First-principles data

| Compound | Space group | Method | Result |
|---|---|---|---|
| YSc2Te | Cmcm | r2SCAN+rVV10 | ΔE_f -0.75 eV per atom |
| Sc2CoZn | P4/mmm | r²SCAN | ΔE_f -0.38 eV per atom |
| LiSn4Se8 | F-43m | r2SCAN+rVV10 | ρ_calc 5.54 g cm⁻³; formation energy ΔE_cp relative to the most competing phases 8 meV atom⁻¹; cohesive energy per atom 3.41 eV per atom; DOS(E_F) 0.20 per eV per atom |
| ordered In0.5Ga0.5As0.5P0.5 | R3m | HSE | total magnetic moment per atom 0.00 Bohr magnetons per atom |
| LiPF6·3H2O | P63mc | HSE | computed direct gap E_g^dir 7.98 eV |
| half-Heusler TiPtGe | F-43m | HSE06 with spin-orbit coupling where it matters, at 300 K | HSE06 electron DOS mass 3.03 m_0 |
| B2 HfOs (211) surface | - | r²SCAN | surface energy 3.08 J m-2 |
| La3Mg4Si4 | Immm | r²SCAN | red-green coordinate a* minus yellow-blue coordinate b* 6.1 |